ScTiMn4 (F-43m, No. 216) / r2SCAN+rVV10 (remark: doubtful) / DOS near E_F (about ±0.4 eV): 0.799 states/eV per atom / spin polarisation of the electronic states near the Fermi level: 29.34 % / maximum atom-resolved spin moment: 1.419 μB
ordered Ge2.5Si2.5C (P1, No. 1), V_Ge× center (site 2 of 5), cell size N_atoms = 48 / SOGGA / DOS near E_F (about ±0.4 eV): 0.180 states/eV per atom
SrMg6AlIn (P4mm, No. 99) / optB88-vdW / DOS near E_F (about ±0.4 eV): 0.421 states/eV per atom
lanthanum aluminum germanide (P63/mmc, No. 194) / HSEsol (remark: doubtful) / DOS near E_F (about ±0.4 eV): 0.269 states/eV per atom
TaSn2S3Se3 (P3m1, No. 156), Br_Se center (site 1 of 3), dopant: Br, 16.7% / HISS / DOS near E_F (about ±0.4 eV): 0.257 states/eV per atom
pentaniobium trisilicide (P63/mcm, No. 193) / optPBE-vdW (remark: doubtful: the average over energy may be far from the value at the Fermi level itself, and can even change the other way) / DOS near E_F (about ±0.4 eV): 0.721 states/eV per atom
Zr2S (P-3m1, No. 164), Te_S center, on 1 of 9 sublattice sites / DFT-r2SCAN / DOS near E_F (about ±0.4 eV): 0.438 states/eV per atom
Mg3TiRh4 (P4/mmm) / TM / DOS near E_F (about ±0.4 eV): 0.412 states/eV per atom
In10Sn4Bi (I4/m), neutral Bi interstitial, 30-atom cell / HSEsol / DOS near E_F (about ±0.4 eV): 0.427 states/eV per atom
TaSe2 (P-6m2), Pt substituting for Ta (site 3 of 3), 6.25% Pt / optB88-vdW (remark: doubtful: the cells may differ in a second way, such as a distortion that only some of them made, so their differences needn't come from the stated change) / DOS near E_F (about ±0.4 eV): 0.568 states/eV per atom
Nb4NiAs (P4/mcc, No. 124) / DFT-PBEsol / DOS near E_F (about ±0.4 eV): 0.868 states/eV per atom / modulus of rigidity (Hill average): 98.01 GPa / Young's modulus (Voigt–Reuss–Hill average): 252.9 GPa / elastic tensor component C11: 320.2 GPa / elastic tensor component C12: 139.4 GPa / elastic tensor component C13: 139.4 GPa
Nb3WS8 (Cm, No. 8), Sc_Nb center (site 2 of 3), on 1 of 9 sublattice sites / MS-PBEl / DOS near E_F (about ±0.4 eV): 0.486 states/eV per atom
ScFe12 (Immm, No. 71) / vdW-DF2 / DOS near E_F (about ±0.4 eV): 1.334 states/eV per atom / spin polarisation of the electronic states near the Fermi level: 4.69 % / maximum atom-resolved spin moment: 2.411 μB
titanium monosilicide (Cmmm, No. 65), Nb_Ti center, on 1 of 16 sublattice sites / DFT-r2SCAN / DOS near E_F (about ±0.4 eV): 0.551 states/eV per atom
ordered Hf0.5Zr0.5NbSn (Fmm2, No. 42) / DFT-PBEsol / DOS near E_F (about ±0.4 eV): 0.588 states/eV per atom / modulus of rigidity (Hill average): 40.25 GPa / Young's modulus (Voigt–Reuss–Hill average): 109.9 GPa / Voigt-Reuss-Hill Poisson ratio ν_VRH: 0.366 / speed of sound (longitudinal, polycrystalline): 4.507 km/s / speed of sound (shear waves, polycrystal): 2.074 km/s
Pd3AuBi2Sb6 (R-3, No. 148), Bi_Au× center, cell size N_atoms = 48 / optB88-vdW / DOS near E_F (about ±0.4 eV): 0.417 states/eV per atom